Computed values

rhombohedral Ba<sub>3</sub>CeMnS<sub>6</sub> [R-3c]; r2SCAN+rVV10; Ba 5p orbital occupancy per atom: 6.0; centre of gravity of the occupied Ba 5p states with respect to the top of the valence band: -12.87 eV; Ce 5d orbital occupancy per atom: 2.2; Ce 4f orbital occupancy per atom: 1.0; centre of gravity of the occupied Ce 4f states with respect to the top of the valence band: -1.55 eV; Mn 3d orbital occupancy per atom: 5.3
monoclinic ScHfFe<sub>2</sub>Al<sub>4</sub> [Pm]; DFT (r2SCAN); Sc 3d orbital occupancy per atom: 1.9; centroid of the occupied Sc 3d PDOS (E<sub>F</sub> = 0): -1.69 eV; Hf 5d orbital occupancy per atom: 3.1; centroid of the occupied Hf 5d PDOS (E<sub>F</sub> = 0): -2.09 eV; Fe 3d orbital occupancy per atom: 6.9; centroid of the occupied Fe 3d PDOS (E<sub>F</sub> = 0): -2.18 eV
C6H8Br2HgN2 [P-1]; r2SCAN+rVV10; C 2p orbital occupancy per atom: 2.8; centre of gravity of the occupied C 2p states with respect to the top of the valence band: -4.87 eV; Br 4p orbital occupancy per atom: 5.5; centre of gravity of the occupied Br 4p states with respect to the top of the valence band: -1.48 eV
tetragonal VW<sub>2</sub>Ir<sub>9</sub> [P4/mmm]; DFT (r2SCAN); V 3d orbital occupancy per atom: 3.8; centroid of the occupied V 3d PDOS (E<sub>F</sub> = 0): -2.51 eV; W 5d orbital occupancy per atom: 4.8; centroid of the occupied W 5d PDOS (E<sub>F</sub> = 0): -4.30 eV; Ir 5d orbital occupancy per atom: 7.9; centroid of the occupied Ir 5d PDOS (E<sub>F</sub> = 0): -4.02 eV
CoMnGaO4 [P4122]; r2SCAN+U; Co 3d orbital occupancy per atom: 7.2; centre of gravity of the occupied Co 3d states with respect to the top of the valence band: -3.49 eV; Mn 3d orbital occupancy per atom: 4.9; centre of gravity of the occupied Mn 3d states with respect to the top of the valence band: -4.24 eV; Ga 4s orbital occupancy per atom: 0.5; centre of gravity of the occupied Ga 4s states with respect to the top of the valence band: -7.22 eV
monoclinic Na<sub>2</sub>RaSi<sub>2</sub>O<sub>6</sub> [P2<sub>1</sub>]; DFT (r2SCAN); Si 3p orbital occupancy per atom: 0.9; centre of gravity of the occupied Si 3p states with respect to the top of the valence band: -3.86 eV; O 2p orbital occupancy per atom: 5.2; centre of gravity of the occupied O 2p states with respect to the top of the valence band: -2.05 eV
monoclinic Ni<sub>8</sub>Zn<sub>2</sub>Sn [C2/m]; DFT (r2SCAN); Sn 5p orbital occupancy per atom: 3.1; centroid of the occupied Sn 5p PDOS (E<sub>F</sub> = 0): -4.59 eV
tetragonal Ni<sub>3</sub>Pt<sub>2</sub> [I4/mmm]; DFT (r2SCAN); Ni 3d orbital occupancy per atom: 8.8; centroid of the occupied Ni 3d PDOS (E<sub>F</sub> = 0): -2.18 eV; Pt 5d orbital occupancy per atom: 9.0; centroid of the occupied Pt 5d PDOS (E<sub>F</sub> = 0): -3.60 eV